Calculated properties

Sn2GeSe3 (space group P3m1, no. 156) by MACE-MPA-0 (machine-learned potential) (remark: doubtful) -> volume per atom 25.9 Å^3/atom
In5NP4 (space group Imm2) by GFN1-xTB (tight binding) -> volume per atom 24.6 Å^3/atom
Al4BSb5 (space group R3m, no. 160) by WC -> volume per atom 27.5 Å^3/atom
Y3AsTe2 (space group P-3m1, no. 164), (0001) biaxial strain, ε = -0.75% by DFT (r2SCAN) -> volume per atom 27.5 Å^3/atom